Computed values

| Formula | Symmetry | Functional | Result |
|---|---|---|---|
| SrLaN3 | C2/m | DFT (r2SCAN) | density 5.24 g/cm³; cohesive energy 4.87 eV/atom; states at Fermi level 0.219 per eV per atom |
| indium tantalum nitride (InTaN₂) | No. 194 | DFT (r2SCAN) | density 11.72 g/cm³; energy above competing phases 408 meV/atom; cohesive energy 5.42 eV/atom |
| RbLa4As2Te3 | P63/mmc | DFT (r2SCAN) | density 5.60 g/cm³; energy above competing phases 31 meV/atom; cohesive energy 4.71 eV/atom; states at Fermi level 0.29 per eV per atom |
| alpha-GaGeLiO₄ | - | DFT (r2SCAN) | density 4.07 g/cm³; energy above competing phases -14 meV/atom; cohesive energy 4.88 eV/atom |